Compound & Case & Functional & Remark & Result \\
\hline
bare Pt(111) & reaction [C4H9O3P]H* + MoO2Cl2 → [C4H9O3P]MoO2Cl* + HCl at a full inhibitor layer of butylphosphonic acid (bound by BuPO3H2 → PC4H10O3* + ½ H2; 4.8 per nm²), 1.67 nm² cell, gas at 10 Pa & transition-state theory on optB88-vdW//r²SCAN+rVV10 & not checked against measurements; with estimated vibrations & Arrhenius activation energy of the surface reaction starting from the adsorbed state at 400 °C 0.88 eV; log10 of the surface reaction rate constant relative to the adsorbed state, k in s⁻¹, T = 400 °C 6.6; lg of the reactive collision probability at the surface at 400 °C -5.9 \\
clean (100)-oriented TiN surface & reaction WCl5 → WCl4* + Cl* at a full inhibitor layer of aniline (bound by aniline → C6H6N* + ½ H2; 4.5 per nm²), 1.78 nm² periodic slab, gas held at 10 Pa & transition-state theory on r²SCAN+rVV10 & not checked against measurements; from a constrained structure, not a true saddle; its electronic state is in doubt; the adsorbed precursor is ionized, so this holds only at about one per cell; the top may be a constrained point on the way into the layer; with estimated vibrations & Arrhenius activation energy of the surface reaction starting from the adsorbed state at 400 °C 1.57 eV; log10(r$_{fwd}$ / s⁻¹) per site at 400 °C, reverse reaction neglected -7.5 \\
a-SiO$_{2}$ slab with 4.1 surface OH per nm² & reaction O-H* + Ru(EtCp)2 → O-Ru(EtCp)* + EtCpH (Ru(EtCp)2 = bis(ethylcyclopentadienyl)ruthenium) at a full inhibitor layer of (dimethylamino)dimethyl(3,3,3-trifluoropropyl)silane (bound by SiMe2(C2H4CF3)(NMe2) + H* → SiC5H10F3* + C2H7N; 2.1 per nm²), less one molecule per cell,, 1.45 nm² periodic slab, gas held at 10 Pa & transition-state theory on ωB97M-V//r²SCAN+rVV10 & not checked against measurements; from a constrained structure, not a true saddle; one patch of a glass that a learned potential made; the slab has a lower form; with estimated vibrations & Arrhenius activation energy of the surface reaction starting from the adsorbed state at 250 °C 2.86 eV; log10 of the surface reaction rate constant relative to the adsorbed state, k in s⁻¹, T = 250 °C -16.5; base-10 logarithm of the reverse rate coefficient in s⁻¹ at 250 °C 1.7; lg of the reactive collision probability at the surface at 250 °C -23.5 \\
Si0.5Ge0.5(100)-(2×1), with one H on each dimer atom & reaction PH2(tBu) → PH(tBu)* + H* (PH2(tBu) = (tert-butyl)phosphine), 1.22 nm² cell, gas at 10 Pa & transition-state theory on ωB97M-V//r²SCAN+rVV10 & r2SCAN+rVV10 missed its lab check on sticking probabilities; one random arrangement of the alloy & Arrhenius activation energy of the surface reaction starting from the adsorbed state at 250 °C 1.17 eV; log10 of the surface reaction rate constant relative to the adsorbed state, k in s⁻¹, T = 250 °C 0.8; base-10 logarithm of the reverse rate coefficient in s⁻¹ at 250 °C 1.1; log10(r$_{fwd}$ / s⁻¹) per site at 250 °C, reverse reaction neglected -7.6 \\
β-Si3N4(0001) with 6.0 OH and 6.0 NH per nm², carrying the product of Ru(chd)(CO)3 → Ru(chd)(CO)2* + CO & reaction Ru(chd)(CO)2* + H2 → Ru(chd)(CO)2(H2) (which leaves the surface), 1.50 nm² cell, gas at 10 Pa & transition-state theory on optB88-vdW//r²SCAN+rVV10 & not checked against measurements; the reference surface relaxed to a lower form; the slab has a lower form & Arrhenius activation energy of the surface reaction starting from the adsorbed state at 250 °C 0.44 eV; log10 of the surface reaction rate constant relative to the adsorbed state, k in s⁻¹, T = 250 °C 8.2; base-10 logarithm of the reverse rate coefficient in s⁻¹ at 250 °C 9.5; E$_{a}$,des of the gaseous product at 250 °C (Arrhenius) 0.54 eV; log10 of the desorption rate constant of the gaseous product in s⁻¹ at 250 °C 12.5; lg of the reactive collision probability at the surface at 250 °C -4.7 \\
amorphous MoO3 with 4.1 OH per nm² (a model of molybdenum's native oxide) & reaction O-H* + Ru(tmm)(CO)3 → O-Ru(CO)3(tmm·H)* (Ru(tmm)(CO)3 = tricarbonyl(trimethylenemethane)ruthenium) at a full inhibitor layer of aniline (bound by aniline + OH* → C6H6N* + H2O; 2.7 per nm²), less one molecule per cell,, 1.46 nm² cell, gas at 10 Pa & transition-state theory on optB88-vdW//r²SCAN+rVV10 & not checked against measurements; from a constrained structure, not a true saddle; one patch of a glass that a learned potential made; with estimated vibrations & Arrhenius activation energy of the surface reaction starting from the adsorbed state at 250 °C 1.07 eV; log10 of the surface reaction rate constant relative to the adsorbed state, k in s⁻¹, T = 250 °C 2.8; log10(r$_{fwd}$ / s⁻¹) per site at 250 °C, reverse reaction neglected 0.1 \\
a-HfO$_{2}$ slab with 6.7 surface OH per nm² & reaction O-H* + ZrCl4 → O-ZrCl3* + HCl at a full inhibitor layer of butanethiol (bound by BuSH + OH* → C4H9S* + H2O; 3.3 per nm²), less one molecule per cell,, 1.19 nm² periodic slab, gas held at 10 Pa & transition-state theory on HSE06-D3(BJ)//r²SCAN+rVV10 & not checked against measurements; an unconfirmed saddle; one patch of a glass that a learned potential made; with estimated vibrations & Arrhenius activation energy of the surface reaction starting from the adsorbed state at 250 °C 1.06 eV; log10 of the surface reaction rate constant relative to the adsorbed state, k in s⁻¹, T = 250 °C 2.9; base-10 logarithm of the reverse rate coefficient in s⁻¹ at 250 °C 12.5; lg of the reactive collision probability at the surface at 250 °C 0.0 \\
W(110)-(2×1)-O (0.5 ML, threefold hollow sites) & reaction Hf(NMe2)4 → C8H23HfN4* + H* (by C-H scission, on the surface's metal atoms; Hf(NMe2)4 = tetrakis(dimethylamido)hafnium) at a full inhibitor layer of butanethiol (bound by BuSH → C4H9S* + ½ H2; 5.3 per nm²), 1.70 nm² periodic slab, gas held at 10 Pa & transition-state theory on rev-vdW-DF2//r²SCAN+rVV10 & not checked against measurements; from a constrained structure, not a true saddle; with estimated vibrations & Arrhenius activation energy of the surface reaction starting from the adsorbed state at 250 °C 4.04 eV; log10 of the surface reaction rate constant relative to the adsorbed state, k in s⁻¹, T = 250 °C -30.8; lg of the reactive collision probability at the surface at 250 °C -46.2 \\